formula & space group & theory & net spin moment [μB per atom] \\
\hline
La$_3$Ga$_5$VO$_{14}$ & No. 150 & PBE+U & 0.04 \\